Relaxed structures from a DFT study of N on O's site near the interface of amorphous HfO2 on amorphous InGa3Zn2O8

They can include metastable forms and reference structures, such as a clean host or a free molecule. Learned potentials proposed many of the starting structures, and made any amorphous part.

A periodic cell (Ga60Hf80In20NO319Zn40, charge -1), relaxed in HSE06:
520
Lattice="11 11 0 -11 11 0 0 0 25.96" pbc="T T T"
O -4.756 8.437 0.016
O 6.287 8.385 0.025
Ga 0.838 4.827 0.157
Ga 0.867 15.876 0.172
O 0.62 1.331 0.394
O 0.631 12.34 0.384
O 4.428 5.835 0.643
Ga -9.208 9.368 0.565
Ga 1.795 9.35 0.554
O -6.69 10.997 0.671
O 4.302 11.003 0.657
O 4.484 16.76 0.728
O 0.516 19.061 0.809
O -0.731 5.831 0.927
O 0.477 8.085 0.861
O -7.572 8.464 0.916
O 3.446 8.497 0.881
Zn -6.195 12.905 1.027
Zn 4.756 12.907 0.98
O -0.745 16.859 0.952
In -1.263 2.431 1.093
In -1.252 13.424 1.097
O -3.26 9.947 1.308
O 7.678 9.994 1.307
O 1.81 5.482 1.642
O -3.831 5.849 1.681
Zn -3.695 11.812 1.707
Zn 7.269 11.872 1.715
O 1.817 16.512 1.667
Zn 7.044 7.935 1.8
Zn -3.932 7.965 1.762
In -1.197 9.787 1.828
In 9.741 9.824 1.839
O -3.868 16.776 1.805
O -10.008 10.363 1.948
O 1.054 10.366 1.952
Zn 5.677 15.596 2.05
Ga -6.511 9.756 2.082
Ga 4.5 9.78 2.085
Ga -9.607 12.283 2.141
Ga 1.4 12.282 2.141
O 6.215 13.638 2.124
O -7.855 13.02 2.175
O 3.152 13.018 2.183
O -4.697 13.477 2.224
Ga 0.53 6.755 2.259
O -2.002 7.756 2.345
Ga 0.497 17.769 2.257
O -2.017 18.797 2.332
O 0.568 3.012 2.393
In 3.502 6.737 2.365
O 0.598 14.011 2.397
O -2.087 3.743 2.54
Ga -2.114 5.636 2.509
O -1.627 11.85 2.499
O 9.313 11.874 2.486
Ga -2.098 16.602 2.544
In 3.446 17.762 2.464
O -2.066 14.713 2.563
Zn 2.592 3.833 2.671
Zn 2.6 14.833 2.689
Zn -5.039 15.389 2.671
O -5.795 8.053 2.858
O 5.212 8.075 2.855
O -5.244 10.971 2.996
O 5.763 11.07 3.01
O 1.768 7.824 3.112
O 1.695 18.853 3.136
O 4.197 4.899 3.352
O -7.697 10.158 3.442
O 4.21 15.893 3.358
O -0.415 5.804 3.539
O 3.354 10.159 3.477
O -0.398 16.779 3.542
Zn 7.537 13.925 3.593
Ga 1.54 9.626 3.719
Ga -9.519 9.652 3.723
Zn -6.95 11.974 3.682
Zn 4.03 12.011 3.711
Zn -3.207 13.677 3.73
Ga 0.114 4.062 3.874
Ga 0.145 15.047 3.884
O -0.7 9.604 3.964
O -0.736 20.644 3.975
O 1.191 11.741 4.09
O -9.85 11.752 4.082
O -2.83 6.027 4.285
O -2.78 17.069 4.306
O 1.854 4.272 4.538
In -1.947 7.925 4.488
Ga -4.253 10.629 4.473
Ga 6.717 10.655 4.503
In -0.88 11.73 4.533
In 10.066 11.788 4.516
In -1.992 18.985 4.493
O 1.881 15.233 4.564
Ga -5.544 7.872 4.695
Ga 5.406 7.864 4.717
O -3.892 8.867 4.682
O 7.056 8.885 4.681
O -4.484 14.729 4.766
O 3.494 6.906 4.88
O -2.976 11.974 4.926
O 3.433 17.863 4.864
O -0.791 2.956 5.034
O 8.025 11.916 5.001
O -0.798 13.945 5.02
Ga 3.403 5.066 5.121
O 6.6 14.55 5.096
Ga 3.439 16.026 5.149
O -7.317 12.96 5.23
O 3.692 12.939 5.302
Ga -3.801 5.184 5.548
O 1.603 9.271 5.568
Ga -3.758 16.203 5.552
O 1.585 20.285 5.57
O -5.119 6.432 5.705
O 5.94 6.46 5.739
O -5.126 11.229 5.961
O 5.878 11.207 6.045
In 1.907 12.241 6.043
In -9.093 12.273 6.004
Zn -5.905 13.944 6.027
Ga 2.756 8.012 6.13
Ga 2.741 19.009 6.091
Zn 5.074 13.888 6.188
O -6.45 8.688 6.277
O -1.263 7.867 6.437
O 4.559 8.678 6.354
O -1.313 18.915 6.454
O -0.209 0.313 6.564
O -0.169 11.304 6.566
Zn 0.015 9.292 6.694
Zn 0.001 20.306 6.682
Ga -0.592 3.37 6.808
O 4.066 4.529 6.755
Ga -3.544 12.096 6.801
Ga 7.466 12.064 6.819
Ga -0.587 14.391 6.8
O 4.07 15.524 6.821
Ga -6.282 10.366 7.065
Ga 4.737 10.344 7.159
O -2.976 16.087 7.219
O -0.396 16.164 7.187
O 1.031 2.639 7.303
O -0.495 5.115 7.287
O -3.071 5.173 7.259
O 1.033 13.648 7.315
Zn -5.347 7.249 7.396
Zn 5.64 7.221 7.438
O -7.993 11.006 7.356
O 3.028 10.987 7.403
O -4.686 13.401 7.415
O -1.92 13.263 7.502
O -1.924 2.281 7.611
Ga -1.901 6.604 7.613
O 6.325 13.298 7.598
Ga -1.833 17.54 7.563
O 2.021 7.401 7.688
O -2.666 10.689 7.697
O 2.03 18.447 7.688
O 8.305 10.714 7.865
O -3.598 7.635 8.207
Ga -1.112 11.632 8.209
Ga 9.936 11.584 8.232
Zn 0.968 16.867 8.229
Zn 0.881 5.883 8.272
O 7.407 7.543 8.279
O -5.234 10.341 8.542
O 0.407 9.777 8.646
In -3.329 3.627 8.687
Ga 4.257 4.658 8.664
O 5.777 10.244 8.655
O 0.365 20.834 8.675
Ga -3.551 9.416 8.818
In -3.265 14.545 8.781
Ga 4.182 15.698 8.755
O 4.512 6.631 8.892
O -6.464 6.704 8.867
Ga 7.46 9.317 8.864
Ga 2.184 10.326 8.909
Ga -8.822 10.38 8.888
Zn 1.729 2.72 9.021
Zn 1.722 13.657 9.034
Zn -5.539 12.561 9.053
O -7.264 13.907 9.09
O 3.743 13.9 9.138
O -0.815 6.883 9.195
Zn 5.421 12.658 9.213
O -0.814 17.888 9.181
Ga 2.814 7.365 9.431
O -4.981 15.619 9.377
Ga 2.85 18.423 9.416
O 5.981 15.672 9.515
O 2.3 5.477 9.596
O 3.431 9.145 9.572
O -7.568 9.216 9.556
O 2.395 16.471 9.56
O -3.731 12.746 9.696
O -9.074 11.827 9.944
Ga -0.297 8.688 9.998
O 1.928 11.769 9.964
O -1.091 11.946 10.039
Ga -0.255 19.677 10.039
O -2.066 9.291 10.09
O 9.887 11.948 10.069
O -1.62 14.924 10.059
In 6.352 6.545 10.177
In -4.684 6.661 10.17
O 8.939 9.171 10.195
O 7.12 13.15 10.158
O -2.15 4.185 10.426
O -4.587 8.837 10.449
O 6.461 8.738 10.516
Ga -1.337 16.673 10.515
O 1.31 7.844 10.594
Ga -6.128 9.914 10.619
Ga 4.881 9.862 10.595
O -6.181 11.727 10.648
O 1.363 18.855 10.583
Ga -1.453 5.878 10.676
O 4.765 11.685 10.69
O 1.1 3.186 10.774
O 1.217 14.126 10.822
Ga -2.767 12.003 10.981
Ga 8.297 12.059 11.012
Zn 0.459 11.447 11.134
In -7.635 13.053 11.114
Zn 0.518 0.516 11.186
O -2.868 6.861 11.165
In 3.282 13.013 11.186
O -2.948 17.051 11.269
Ga 1.831 4.865 11.399
Ga 1.887 15.834 11.399
Zn 7.336 14.593 11.637
O 0.096 16.45 11.619
O 3.514 4.049 11.687
O -0.051 5.354 11.719
Ga -3.067 8.842 11.657
Ga 7.89 9.042 11.726
O 3.572 15.038 11.696
O 0.066 9.613 11.842
O 0.134 20.645 11.831
O 5.163 6.588 11.88
O -5.896 6.679 11.862
In -0.755 14.109 11.985
In -0.626 3.156 12.142
O -3.324 10.692 12.16
O 7.601 10.818 12.192
O -6.482 9.433 12.35
O 4.577 9.386 12.341
Ga 1.128 8.084 12.48
O -2.711 13.102 12.469
O 8.454 13.157 12.522
Ga 4.762 16.069 12.539
Ga 1.187 19.069 12.482
Ga 4.757 4.992 12.562
Zn -3.185 15.651 12.71
O 2.08 6.373 12.807
O 0.046 12.313 12.847
O 2.162 17.377 12.799
O 0.139 1.316 12.932
O -8.062 12.083 12.877
O 2.895 12.012 12.955
O 6.26 15.146 13.045
Zn 5.697 8.018 13.145
Zn -5.331 8.103 13.154
O 7.648 8.111 13.213
O -4.875 14.971 13.189
O -3.421 8.253 13.341
O 1.275 3.799 13.363
O -0.404 7.467 13.436
Zn -0.643 10.441 13.447
O 1.272 14.79 13.369
O -0.356 18.499 13.419
Zn 10.428 10.439 13.458
Zn 3.503 10.242 13.591
Zn -7.561 10.301 13.572
N -1.512 15.36 13.607
O -1.294 4.248 13.848
Hf 0.172 16.554 13.782
Hf 0.241 5.587 13.892
O 2.13 8.674 14.015
Hf -3.566 11.918 13.99
O 2.167 19.663 14.042
Hf 1.816 2.089 14.141
Hf 7.43 11.897 14.129
Hf 1.625 13.03 14.083
O 4.219 5.3 14.349
O 4.26 16.227 14.367
Zn -2.051 7.583 14.501
Zn -2.003 18.58 14.512
Hf 3.175 6.979 14.682
O -2.122 10.746 14.672
O 8.894 10.726 14.683
Hf 3.146 17.91 14.675
O 5.764 13.078 14.78
O -6.061 7.86 14.944
O 4.933 7.99 14.927
O -5.277 12.876 14.874
O 0.403 10.654 15.101
Hf 5.685 15.053 15.109
O 0.346 21.538 15.136
O -4.83 10.465 15.229
Hf -5.68 14.828 15.196
O 6.124 10.659 15.269
O -2.48 13.17 15.296
O 1.598 16.718 15.305
O 1.648 5.771 15.363
O -7.914 10.853 15.409
O 8.565 13.167 15.359
O 3.273 10.636 15.493
O 3.094 13.53 15.511
O -7.797 13.899 15.455
O -3.944 15.942 15.641
O -1.002 16.969 15.59
O -3.717 5.086 15.681
O -0.917 5.977 15.657
Hf -2.071 15.171 15.696
O 0.703 1.953 15.824
Hf -1.883 4.153 15.833
O 0.53 13.051 15.782
O 7.952 7.981 16.076
Hf -9.405 9.431 16.15
Hf 1.583 9.461 16.147
Hf -1.078 11.849 16.08
Hf 10.008 11.82 16.098
Hf 4.584 12.004 16.122
O -2.941 7.919 16.161
Hf -6.211 11.582 16.259
Hf -4.794 8.732 16.361
Hf 6.141 8.883 16.418
O 2.741 7.712 16.595
O 2.714 18.668 16.583
O -0.017 19.086 16.744
O 0.013 8.13 16.789
O -0.017 4.038 16.991
O -0.091 15.079 16.97
Hf 0.596 17.147 17.001
Hf 0.672 6.216 17.091
O 5.389 14.97 17.104
Hf 1.936 3.003 17.176
Hf 1.813 13.971 17.154
O -5.698 14.986 17.198
O 5.473 7.195 17.54
O -6.221 9.763 17.482
O -1.041 10.409 17.532
O 10.009 10.371 17.514
O -5.481 7.179 17.611
O 5.92 12.196 17.631
O -4.918 12.182 17.704
O -2.592 15.311 17.69
Hf -1.899 19.471 17.723
O -2.533 4.241 17.76
Hf -1.885 8.506 17.815
O -7.439 12.783 17.829
Hf -4.237 16.569 17.819
O -1.378 1.8 17.895
Hf -4.142 5.567 17.878
O 4.9 9.716 17.91
O 7.434 9.656 17.931
O -8.863 10.091 17.903
O 2.112 10.147 17.879
O -1.473 12.868 17.861
O 3.464 12.862 17.898
O 2.176 4.848 18.014
O -3.633 9.581 18.023
O 2.117 15.832 17.968
Hf -7.318 8.079 18.405
Hf 3.689 8.061 18.44
O 1.013 12.771 18.596
O 1.164 1.856 18.65
O -2.758 6.804 18.715
O -2.798 17.843 18.654
Hf 5.249 13.806 18.833
Hf -0.978 14.682 18.838
Hf -0.876 3.6 18.901
O -0.237 5.714 18.902
Hf -5.706 13.788 18.867
O -0.261 16.787 18.876
O 1.668 7.498 18.996
O 1.693 18.564 19.034
Hf 6.375 10.915 19.223
Hf -0.849 11.502 19.229
Hf -4.439 11.004 19.333
Hf 10.043 11.362 19.279
Hf -8.292 11.503 19.302
Hf 2.649 11.488 19.336
O -4.895 15.716 19.504
O 6.147 15.673 19.511
O -0.901 19.453 19.545
O -0.862 8.375 19.588
O 3.835 17.384 19.611
O 3.855 6.433 19.68
O 6.892 13.057 19.808
Hf 1.793 5.613 19.928
O -4.024 13.09 19.871
Hf 1.768 16.648 19.88
O -7.533 9.421 20.02
O -6.312 11.929 19.983
O 4.595 11.933 20.002
O 3.251 9.41 20.085
O 8.321 10.791 20.126
O -10.208 10.774 20.166
O -2.529 10.816 20.152
O 0.786 10.751 20.172
O -2.153 15.547 20.239
O -2.087 4.466 20.301
O 0.714 14.939 20.298
O -1.074 2.03 20.444
O 0.756 3.894 20.356
O 4.162 14.448 20.442
Hf -1.573 17.51 20.42
Hf -1.529 6.458 20.459
Hf 0.96 8.752 20.526
O -1.146 13.13 20.462
O -6.821 14.42 20.464
Hf 0.906 19.764 20.508
O 6.111 9.747 20.954
O -4.774 9.785 20.974
O 2.316 12.634 21.139
Hf 4.74 5.314 21.211
O -8.578 12.534 21.157
Hf 7.524 14.308 21.248
Hf 4.701 16.336 21.193
O 0.413 6.751 21.272
O -2.907 7.674 21.346
Hf -3.36 14.304 21.32
O 0.376 17.808 21.262
O -2.965 18.688 21.327
Hf 0.618 2.237 21.491
Hf 0.533 13.378 21.546
O 2.667 5.577 21.747
O 2.635 16.632 21.722
Hf -6.575 9.079 21.85
Hf -2.815 9.616 21.832
Hf 8.063 9.625 21.818
Hf 4.342 9.043 21.873
O -0.777 20.498 21.918
O -4.402 4.937 22.018
O -5.711 7.203 21.984
O 5.28 7.183 22.038
O -0.663 9.442 21.973
Hf -6.765 13.018 22.048
Hf 4.162 13.017 22.007
O -4.371 15.912 22.029
O 2.276 8.416 22.141
O 2.286 19.471 22.087
O -1.886 5.712 22.521
O -6.71 10.976 22.548
O 4.18 10.973 22.519
O -4.754 13.165 22.535
O 6.171 13.175 22.503
O -1.883 16.712 22.462
O -2.355 2.793 22.875
O -6.755 14.975 22.937
O 4.188 14.993 22.898
Hf -3.772 6.701 22.961
O -2.299 13.856 22.982
Hf -3.762 17.667 22.97
O 0.486 3.408 23.11
Hf 1.623 6.742 23.074
Hf 1.628 17.809 23.053
O 0.436 0.905 23.228
O 0.422 11.969 23.24
O 0.453 14.526 23.155
O -3.829 8.748 23.464
O 7.208 8.692 23.52
O -2.272 10.735 23.503
O 8.637 10.762 23.498
Hf -0.385 21.16 23.729
Hf -1.318 4.289 23.795
Hf -0.269 10.153 23.774
Hf -1.381 15.435 23.929
O 0.302 19.229 23.949
O 0.375 8.19 24.006
O -6.745 8.924 24.009
O 4.257 8.956 24.003
O -7.822 12.699 24.028
O 3.147 12.726 24.032
O 3.108 6.367 24.36
Hf -3.896 13.217 24.438
Hf 7.08 13.225 24.381
O 3.088 17.381 24.39
O 0.284 5.762 24.485
O -5.227 5.99 24.472
O 5.809 5.965 24.48
O 0.312 16.826 24.518
Hf -7.05 10.856 24.578
Hf 3.908 10.878 24.557
Hf 1.28 2.141 24.669
O -4.893 11.317 24.713
O 6.058 11.327 24.671
Hf 1.246 13.21 24.671
Hf 4.133 4.502 24.83
O -2.59 6.747 24.768
Hf 4.125 15.509 24.779
O -2.514 17.494 24.755
O -2.97 3.97 24.978
O -9.053 10.321 24.988
O 1.894 10.297 24.956
Hf -3.47 9.952 25.136
O -2.982 14.924 25.12
Hf 7.471 9.967 25.159
Hf 4.634 7.467 25.326
Hf -0.81 7.344 25.389
Hf -6.385 7.474 25.363
O -5.583 14.014 25.437
O 5.412 14.034 25.394
Hf -0.827 18.372 25.396
O -0.344 3.467 25.505
O 2.31 3.81 25.456
O -1.359 9.425 25.512
O 2.325 14.842 25.474
O -1.426 20.414 25.508
O -0.328 14.52 25.551
Zn -3.767 5.509 25.775
O -2.755 12.285 25.887
O 8.189 12.336 25.883
Zn -3.872 16.438 25.893
